Calculated properties

Mo5C2 (C2/c, No. 15) / DFT (PBEsol) / total magnetic moment per atom 0.00 Bohr magnetons per atom